First-principles data

bismuth(III) oxybromide, tin at the bismuth position in a sheet, 1 in every 8 substituted / HSE06@PBE / net spin magnetisation per cell: 1 Bohr magnetons / max. atomic spin moment m_s: 0.262 Bohr magnetons
GeIn3SbSe7 (P3m1), neutral Ge-on-In antisite (site 2 of 3), 36-atom cell / PBEsol (remark: doubtful) / net spin magnetisation per cell: 0.225 Bohr magnetons / max. atomic spin moment m_s: 0.023 Bohr magnetons
Al2AsSb (P3m1), neutral Sb vacancy, 36-atom cell / HSE06 (remark: doubtful) / net spin magnetisation per cell: 0.244 Bohr magnetons / max. atomic spin moment m_s: 0.015 Bohr magnetons
zinc-blende aluminum monophosphide (F-43m), neutral phosphorus-site vacancy, 54-site supercell / r²SCAN (remark: doubtful: the moment doesn't fit the electron count, so bands are partly filled on this k-mesh) / net spin magnetisation per cell: 0.746 Bohr magnetons / max. atomic spin moment m_s: 0.038 Bohr magnetons